Calculated properties

Crystal, Theory, Remark, Result
bcc Li(110)/tetragonal ThOTe(001) stack, r²SCAN+rVV10, this method failed a lab check: work of separation, interface separation energy 1.03 J/m^2
monoclinic As₂Te₃(201)/stannite Cu₂CdGeTe₄(001) stack, r²SCAN+rVV10, -, interface separation energy 0.28 J/m^2; minimum distance across the interface d_min 2.61 angstrom; interface dipole potential -0.27 eV